compound; symmetry; theory; direct optical absorption onset E_onset at 1 μm⁻¹ [eV]; computed absorption onset energy minus bandgap [eV]; direct optical absorption onset E_onset at 10 μm⁻¹ [eV]; absorption coefficient at 589 nm from direct transitions [per μm]; ideal solar cell efficiency for a 0.5 μm thick absorber with direct absorption only [%]
monoclinic barium copper beryllium fluoride (BaCuBe2F8); C2/m; r²SCAN shifted to the HSE06 gap; 7.73; 2.95; 7.84; 0.00; 0.0
tetragonal Cu2 La2 O11 Ra2 Ti2; P4/mmm; r²SCAN shifted to the HSE06 gap; 3.16; 0.60; 3.22; 0.00; 2.5